DFT results

clean monoclinic HfO2(001), ordered monolayer of the sulfonic acid C10H5F17O3S (R-SO3H → RSO3* + H*, R = 1H,1H,2H,2H-perfluorodecyl, H* on a surface anion), coverage 2.53 molecules nm⁻², 2 per surface cell; optB88-vdW on rev-vdW-DF2 geometries (remark: this kind of calculation missed its lab check; such changes were mostly too negative; the surface may rebuild to a lower form; includes a rearrangement of the surface); change in work function on coating (the step in the vacuum level, with no band bending): -0.53 eV
Q³ α-cristobalite SiO2(101) surface (4.9 SiOH nm⁻²), band of the O-H stretch of weakly hydrogen-bonded OH bonded to Si (one mode per cell) at the reacting site before the step O-Ru(C5H5)(CO)2* + H2O → O-Ru(OH)(CO)2* + CpH (earlier: RuCpEt(CO)2 binds at O-H and loses Et as C2H6), supercell cross-section 1.6 nm²; GGA-PBEsol; mean length of the stretching bonds: 0.973 Å